hexagonal B2 Co3 Y1 in P6/mmm, hexagonal
functional: r²SCAN
rigidity modulus: 139 GPa
Young's modulus: 340 GPa

triclinic F5 Li1 O1 Te1 in P-1, triclinic
functional: r²SCAN
rigidity modulus: 5 GPa
Young's modulus: 14 GPa

NdTaO4 in C2/c
functional: r²SCAN
rigidity modulus: 68 GPa
Young's modulus: 177 GPa

orthorhombic Cs1 Pd4 Te2 in Cmmm, orthorhombic
functional: r²SCAN
rigidity modulus: 16 GPa
Young's modulus: 41 GPa

tetragonal Ge1 Mn1 Y1 in P4/nmm, tetragonal
functional: r²SCAN
rigidity modulus: 63 GPa
Young's modulus: 152 GPa

hexagonal Fe1 Ga1 Pt1 in P63/mmc, hexagonal
functional: r²SCAN
rigidity modulus: 42 GPa
Young's modulus: 116 GPa

monoclinic Hf1 N1 Nb1 O3 in P21, monoclinic
functional: r²SCAN
rigidity modulus: 110 GPa
Young's modulus: 283 GPa

rhombohedral Os3 W1 Zr3 in R-3, rhombohedral
functional: r²SCAN
rigidity modulus: 110 GPa
Young's modulus: 284 GPa

orthorhombic Al4 Au7 S10 in Ibam, orthorhombic
functional: r²SCAN
rigidity modulus: 15 GPa
Young's modulus: 37 GPa

triclinic Cs3 La4 O21 Pb1 Ta5 in P1, triclinic
functional: r²SCAN
rigidity modulus: 22 GPa
Young's modulus: 55 GPa

HoNi5Si3 in Pnma
functional: r²SCAN
rigidity modulus: 75 GPa
Young's modulus: 197 GPa

tetragonal As1 Ca3 Cs1 Si1 in P4/nmm, tetragonal
functional: r²SCAN
rigidity modulus: 11 GPa
Young's modulus: 29 GPa

trigonal Cs4 Mo3 O32 S8 V1 in P-3, trigonal
functional: r²SCAN+U
rigidity modulus: 20 GPa
Young's modulus: 48 GPa

tetragonal Ir3 Ni1 Rh2 Ta2 in P-4m2, tetragonal
functional: r²SCAN
rigidity modulus: 174 GPa
Young's modulus: 439 GPa

cubic Ba4 Ge1 P4 in P-43n, cubic
functional: r²SCAN+rVV10
rigidity modulus: 23 GPa
Young's modulus: 59 GPa

orthorhombic Ga1 Mn5 N2 in Cmmm, orthorhombic
functional: r²SCAN
rigidity modulus: 70 GPa
Young's modulus: 174 GPa